Computed values

Crystal & Space group & Theory & Result \\
\hline
cristobalite-type PON & I212121, No. 24 & DFT (r2SCAN) & average vibrational frequency of the phosphorus atoms 615 1/cm; average vibrational frequency of the oxygen atoms 565 1/cm; average vibrational frequency of the nitrogen atoms 680 1/cm \\
Na2PdSe2 & Cmc21 & DFT (r2SCAN) & average vibrational frequency of the sodium atoms 140 1/cm; average vibrational frequency of the palladium atoms 146 1/cm; average vibrational frequency of the selenium atoms 137 1/cm \\
HfH2S & R3m & DFT (r2SCAN) & average vibrational frequency of the hafnium atoms 144 1/cm; average vibrational frequency of the hydrogen atoms 1113 1/cm; average vibrational frequency of the sulfur atoms 301 1/cm \\
SrPdAsO6 & P312 & DFT (r2SCAN) & average vibrational frequency of the strontium atoms 121 1/cm; average vibrational frequency of the palladium atoms 262 1/cm; average vibrational frequency of the arsenic atoms 257 1/cm; average vibrational frequency of the oxygen atoms 450 1/cm \\
ZnNiFeF6 & P42nm & r²SCAN+U & average vibrational frequency of the zinc atoms 191 1/cm; average vibrational frequency of the nickel atoms 234 1/cm; average vibrational frequency of the iron atoms 220 1/cm; average vibrational frequency of the fluorine atoms 296 1/cm \\
Rh2CuO4 & I41/amd, No. 141 & DFT (r2SCAN) & average vibrational frequency of the copper atoms 139 1/cm; average vibrational frequency of the rhodium atoms 247 1/cm; average vibrational frequency of the oxygen atoms 472 1/cm \\
Li4FeN2 & P-1 & DFT (r2SCAN) & average vibrational frequency of the lithium atoms 389 1/cm; average vibrational frequency of the iron atoms 229 1/cm; average vibrational frequency of the nitrogen atoms 439 1/cm \\
HfNa8Sb4 & Fd-3m, No. 227 & r²SCAN+rVV10 & average vibrational frequency of the sodium atoms 134 1/cm; average vibrational frequency of the hafnium atoms 123 1/cm; average vibrational frequency of the antimony atoms 96 1/cm \\
Ba2La4CuPtO10 & Cmmm & DFT (r2SCAN) & average vibrational frequency of the barium atoms 85 1/cm; average vibrational frequency of the lanthanum atoms 142 1/cm; average vibrational frequency of the copper atoms 222 1/cm; average vibrational frequency of the platinum atoms 154 1/cm; average vibrational frequency of the oxygen atoms 344 1/cm \\
WScN3 & P21/m, No. 11 & DFT (r2SCAN) & average vibrational frequency of the scandium atoms 265 1/cm; average vibrational frequency of the tungsten atoms 189 1/cm; average vibrational frequency of the nitrogen atoms 544 1/cm \\
Ca2PbO4 & Pbam & DFT (r2SCAN) & average vibrational frequency of the calcium atoms 227 1/cm; average vibrational frequency of the lead atoms 136 1/cm; average vibrational frequency of the oxygen atoms 373 1/cm \\
ZrFeSi & Pnma & DFT (r2SCAN) & average phonon frequency 239 1/cm; Debye temperature ΘD based on the mean phonon frequency ⟨ω⟩ 458 K; max. phononic bandgap width 63 1/cm; ZPVE 44.4 meV per atom; mass-specific isochoric heat capacity at 298 K 0.378 J/g·K \\